Calculated properties

compound & space group & system & functional & remark & result \\
\hline
dissociation of adsorbed CH$_{3}$CCHCCH$_{2}$ to adsorbed CH$_{3}$CCHCCH and H on Sc/Si-terminated ScSi(010) (unit cell with c < a < b) & - & - & rev-vdW-DF2 & not checked against measurements & surface reaction energy ΔE, each adsorbate in its own cell 0.05 eV \\
SiH$_{3}$SiHSiH$_{3}$ on Si-terminated CoSi$_{2}$(111) with 9.0 Cl atoms per nm² preadsorbed & - & A = 1.12 nm² & RPBE//rev-vdW-DF2 & the same calculation in rev-vdW-DF2 missed its lab check on clean surfaces; the layer rearranges into a higher form than its reference, and a lower one may exist; may include a further rebuilding of the surface & formation energy relative to SiH$_{4}$(g) and H$_{2}$(g) 3.11 eV \\
the reaction Al(CH3CH(CH2)CH3)2(hfac)* → Al(CH3CH(CH2)CH3)2* + hfac* on Al/Cu-terminated θ-CuAl2(101) & - & hfac: hexafluoroacetylacetonate & rev-vdW-DF2 & this method missed its lab check; the surface itself rearranges; DFT didn't follow the whole path & activation barrier relative to the adsorbed reactant 1.08 eV; energy of the activated complex relative to the reactant in the gas phase -0.80 eV \\
gaseous ZnO & - & name: zinc monoxide & binary-encounter-Bethe (BEB) theory on G0W0 levels//ωB97X-D3(BJ) & this method missed its lab check; spin-contaminated & maximum total ionisation cross section by electron impact 5.02 Å² \\
GaSb (gallium antimonide) & - & point defect Al$_{i}$, q = +1, without phonon-carrier scattering & PBEsol (partly with r2SCAN force constants) + T-matrix and Boltzmann transport & the same calculation in r2SCAN missed its lab check on dopants that give free carriers; the defect's scattering is probably a little low; from a small supercell, whose images affect the defect strongly; the host's gap nearly or wholly closes in this functional & lattice thermal conductivity at 300 K for a defect concentration of 1 × 10¹⁷ cm⁻³ 29.9 W/m-K; κ$_{L}$ at 300 K with 1 × 10¹⁸ defects/cm³ 29.6 W/m-K; κ$_{L}$ at 300 K with 1 × 10¹⁹ defects/cm³ 27.3 W/m-K; lattice contribution to the thermal conductivity at 300 K with 1 × 10²⁰ defects per cm³ 18.4 W/m-K; κ$_{lat}$(300 K) at a defect concentration of 1×10²¹ cm⁻³ 8.34 W/m-K \\
cubic yttrium oxide & Ia$\bar{3}$ & point defect Al$_{Y}$, charge +1, spin 1/2, on the Y site with 6 O at a mean 2.28 Å, about C1 symmetry, nucleus: Y with 6 O at 2.23 to 2.39 Å, 2.23 Å from the atom with the most spin & DFT-HSE06 & - & site spin magnetisation (Voronoi-cell integration) -0.014 electrons; l = 0 projected spin population in the atom's PAW sphere -0.002 electrons; N$_{p}$↑ − N$_{p}$↓ in the atom's PAW sphere -0.008 electrons; d-orbital spin population in the atom's PAW sphere -0.016 electrons \\
amorphous In-Ga mixed oxide with a molar In-to-Ga ratio of 1:2 & - & O atom (bonded to 1 In and 2 Ga; 2.61 Å from the defect) at interstitial H (charge -1; as H on metal; nearest metals Ga at 1.6 Å, Ga at 2.2 Å, Ga at 2.6 Å, In at 2.8 Å and Ga at 3.1 Å) & LAK on r2SCAN geometries & such values missed their lab check; a learned potential made the glass; usually not the lowest form at this charge; the sign means little, as η is near 1 & electric quadrupole coupling constant C_Q of the O-17 nucleus -4.23 MHz \\
amorphous In-Ga mixed oxide with a molar In-to-Ga ratio of 1:5 & - & O atom (bonded to 3 Ga; to 2 Ga without the defect; 4.00 Å from the defect) at an O vacancy (charge +2; the missing O was bonded to 3 Ga; nearest metals Ga at 1.4 Å, Ga at 2.2 Å, Ga at 2.4 Å, Ga at 3.4 Å and Ga at 3.5 Å) & LAK on r2SCAN geometries & such values missed their lab check; a learned potential made the glass; the structure isn't a minimum in HSE06; includes a lasting rearrangement of the glass & electric quadrupole coupling constant C_Q of the O-17 nucleus 5.46 MHz \\
CF$_{2}$ on Si(111) whose top Si atoms each carry one F & - & intact molecule, surface coverage 0.87 nm^-2 & r2SCAN+rVV10 & an idealized termination; at best metastable, as a reacted form is lower in r2SCAN+rVV10 & nearest nonbonded approach of adsorbate C to surface F 2.46 Å; largest C-F bond length change upon adsorption -0.009 Å \\
clean GaAs(110) surface & - & C atom (bonded to 3 H and Al, and to Ga of the surface) of intact adsorbed AlMe3, 0.74 nm⁻² coverage & r2SCAN ΔSCF on r2SCAN+rVV10 geometries & not checked against measurements & C 1s core-electron binding energy shift (ΔCEBE) relative to C attached to 3 H and Al in an isolated Al(CH3)3 molecule -0.50 eV; initial-state term of the carbon 1s core-level shift (CLS), taking carbon bonded to 3 H and Al in an isolated Al(CH₃)₃ molecule as zero 1.84 eV; screening contribution to the C 1s CLS relative to gas-phase trimethylaluminum (C bonded to 3 H and Al) -2.34 eV \\
Ce-substituted HfO$_{2}$ with the tetragonal P42/nmc structure and an Ce cation fraction of 12.5% & - & +2% biaxial strain relative to the polar phase's (001) plane, lowest-energy orientation for this phase, one Hf$_{28}$Ce$_{4}$O$_{64}$ SQS cell & HSE06 on r2SCAN+rVV10 geometries & the same calculation in r2SCAN+rVV10 missed its lab check; the tetragonal cell is distorted, and is tetragonal only on average & total energy difference with respect to the Pca2_1 ferroelectric film -15.6 meV per formula unit \\
interstitial H near the interface of SiO2 on relaxed Si0.25Ge0.75(001) & - & 1.2 Å from interface 2 in a-SiO$_{2}$, bonded to 1 Ge for q = +1 and to 1 Si for q = -1 & TASK & one site in one model; a metastable level in HSE06; its rebonding leaves an atom further out short of a bond; its depth differs with its charge; the same calculation in HSE06 missed its lab check & defect transition level (0/-1) above E$_{V}$ of Si$_{0.25}$Ge$_{0.75}$ 0.03 eV \\
Ga$_{7}$AlAs$_{8}$ & F$\bar{4}$3m & point defect Pt$_{Al}$, alloy with ordered site occupancies & DFT-r2SCAN & this charge state isn't settled & Bader charge on Pt for defect charge state q = +1 -0.36 e \\
(0001) face of β-Si$_{3}$N$_{4}$ bearing 6.0 NH$_{2}$ and 6.0 NH per 100 Å² & - & reaction N-H* + SiH3Cl → N-SiH3* + HCl (first ligand exchange), simulation cell of area 1.50 nm² & transition-state theory on RPBE//r2SCAN+rVV10 & r2SCAN+rVV10 missed its lab check on barriers & common logarithm of the reaction rate in s⁻¹ per open site under 1 Torr of reactant gas at 100 °C -12.6; common logarithm of the reaction rate in s⁻¹ per open site under 1 Torr of reactant gas at 200 °C -9.8; common logarithm of the reaction rate in s⁻¹ per open site under 1 Torr of reactant gas at 300 °C -7.9; common logarithm of the reaction rate in s⁻¹ per open site under 1 Torr of reactant gas at 400 °C -6.5 \\
gaseous SnH2(CF3) & - & name: dihydrido(trifluoromethyl)tin & binary-encounter-Bethe (BEB) theory on G0W0 levels//ωB97X-D3(BJ) & not checked against measurements & total electron-impact ionization cross section Q$_{ion}$(70 eV) 9.40 Å²; total electron-impact ionization cross section Q$_{ion}$(100 eV) 9.47 Å²; total electron-impact ionization cross section Q$_{ion}$(200 eV) 8.01 Å²; total electron-impact ionization cross section Q$_{ion}$(500 eV) 5.00 Å²; total electron-impact ionization cross section Q$_{ion}$(1000 eV) 3.11 Å² \\
an O vacancy near the interface of amorphous SiO2 on monolayer MoS2 & - & 3.2 Å into the amorphous SiO2 from interface 1, total charge 0, reaction: Si-Si + H2O → Si-OH + H-Si & r2SCAN+rVV10 + transition-state theory with a kT/h prefactor & one path at one site in one model; an end point may not be fully relaxed; may include a change elsewhere in the stack; not checked against measurements & log10 of the reverse-reaction rate per second with zero-point vibrational energy correction, 125 °C -18.3; log10 of the reverse-reaction rate per second with zero-point vibrational energy correction, 400 °C -5.3 \\
parallel-plate capacitor of wurtzite-type Al$_{0.67}$Sc$_{0.33}$N(0001) with both Mo(110) plates grounded & - & 8 cation planes thick, ordered alloy with zigzag chains of the rarer cation, bcc Mo strained to fit the film, single domain, with 1/3 O added for each outermost cation at its top interface, at the bottom electrode & TASK on r2SCAN+rVV10 geometries & the same calculation in r2SCAN+rVV10 missed its lab check; an interface reacted; includes any change in the interface's bonding & switching-induced shift of the electron injection barrier (P away from minus toward the electrode) -0.47 eV \\
amorphous In-Zn mixed oxide with a molar In-to-Zn ratio of 1:2 & - & In atom (bonded to 5 O; 2.88 Å from the defect) at interstitial H (charge -1; as a hydroxyl; nearest metals Zn at 2.5 Å, Zn at 2.5 Å, In at 2.7 Å, In at 2.9 Å and Zn at 3.0 Å) & HSE06 on r2SCAN geometries & such values missed their lab check, which had only other elements; a learned potential made the glass; it may ionize in a larger cell; metals trap two of the electrons, and in HSE06 such forms are almost never as stable as charge +1; includes a lasting rearrangement of the glass & ¹¹⁵In quadrupolar coupling constant C_Q 118 MHz \\
PtAl$_{2}$ (platinum dialuminide) & Fm$\bar{3}$m & point defect S$_{i}$, S pushes one Pt aside and takes its lattice position, H$_{2}$S/H$_{2}$ atmosphere at 1 bar of each gas, barring compound formation & DFT-r2SCAN & not checked against measurements; the lowest interstitial has a host atom off its site, which may take a high barrier to reach; in the undisturbed crystal it would dissolve less, bind to vacancies much more strongly and perhaps move faster; beyond the dilute limit, so only a formal value & log10 of the sulfur solubility (atoms per host atom) at 100 °C -1.7; log10 of the sulfur solubility (atoms per host atom) at 400 °C -1.7; log10 of the sulfur solubility (atoms per host atom) at 800 °C -1.5 \\
amorphous Al$_{2}$O$_{3}$ surface with F at an areal density of 7.2 atoms/nm² & - & I atom (bonded to Si, and to Al of the surface) of intact adsorbed SiH2I2, 0.90 nm⁻² coverage & HSE06 ΔSCF on r2SCAN+rVV10 geometries & its lab check passed, but had no case like this; one small patch, and a learned potential made the glass; the surface is metastable, as it has a lower form & I 3d5/2 core ionization energy (relative to the vacuum level of the surface with no adsorbate, calibrated using one experimental peak) 627.13 eV \\
ZnInGaO$_{4}$ (indium gallium zinc oxide) & R3m & point defect W$_{In}$, ordered model, q = +3, n$_{def}$ = 1×10²⁰ cm⁻³, without phonon-carrier scattering & PBEsol (partly with r2SCAN force constants) + T-matrix and Boltzmann transport & the same calculation in r2SCAN missed its lab check on dopants that give free carriers; the defect's scattering is probably a little low; the change in the bonds probably reaches beyond the atoms calculated; the real, disordered material conducts heat much less well & phonon thermal conductivity parallel to the c-axis at T = 300 K 11.6 W/m-K \\
ZnTe & F-43m & vacancy of Te next to a vacancy of Zn, in its lowest form at each charge & DFT-r2SCAN & not checked against measurements & lowest principal value of the force dipole tensor at defect charge q = 0 (positive when it dilates the crystal) -0.7 eV; second-largest principal component of the elastic dipole tensor for charge state 0 (positive if the defect expands the lattice) 1.7 eV; elastic dipole tensor, max. principal value (q = 0, > 0 for expansion) 1.7 eV \\
RuAl (ruthenium aluminide) & Pm$\bar{3}$m & Cu_Ru-N_i pair, CsCl-type structure, 108-site supercell, separation 3.72 Å, 1 shared host neighbour, N with 2 Al and 4 Ru neighbours & DFT-r2SCAN & - & excess relaxation volume of the pair over the two separated defects combined -0.1 Å³; maximum host-atom displacement 0.34 Å; QTAIM atomic charge q(Cu) -0.82 e; shortest Cu-Al interatomic distance 2.49 Å; distance of the copper atom from its nominal lattice position 0.06 Å; QTAIM atomic charge q(N) -1.70 e \\
ZrC & Fm-3m & Nb migration by the interstitial mechanism & DFT-r2SCAN & - & niobium Bader net charge in the minimum-energy state 1.22 e; magnetic moment of the niobium atom in the minimum-energy configuration 0 μB; defect relaxation volume in the ground state 27.4 Å³; minimum Nb-C distance in the ground state 2.03 Å; minimum Nb-Zr distance in the ground state 2.49 Å \\